Task: estimate the DFT (r2SCAN) result for LaPd4CuSb2 in R-3m.
Answer: enthalpy of formation -0.61 eV per atom

Task: estimate the DFT (r2SCAN) result for Al4Ba2CuPt in #38.
Answer: enthalpy of formation -0.58 eV per atom

Task: estimate the r²SCAN+U result for CeCsI6K2 in #146.
Answer: enthalpy of formation -1.73 eV per atom

Q: What does r²SCAN+U give for MgCrF6 in P312?
A: The enthalpy of formation is -3.09 eV per atom.

Task: estimate the r²SCAN+U result for VMoF6 in Fm-3m.
Answer: enthalpy of formation -2.97 eV per atom

Task: estimate the r²SCAN+U result for BiZnCrO5 in P21/c.
Answer: enthalpy of formation -1.64 eV per atom

Q: What does DFT (r2SCAN) give for SrLa3Co in Cmmm?
A: The enthalpy of formation is 0.06 eV per atom.

Q: What does r²SCAN+rVV10 give for Yb3SbIBr2 in P4/mmm?
A: The enthalpy of formation is -1.72 eV per atom.

Q: What does DFT (r2SCAN) give for Mn3Ni12V in #123?
A: The enthalpy of formation is -0.20 eV per atom.

Task: estimate the r²SCAN+rVV10 result for C10H10N4O in #9.
Answer: enthalpy of formation 0.00 eV per atom

Q: What does DFT (r2SCAN) give for FeLiSe3V in #11?
A: The enthalpy of formation is -0.87 eV per atom.

Task: estimate the r²SCAN+U result for Ba2DyUO6 in I4/m.
Answer: enthalpy of formation -3.61 eV per atom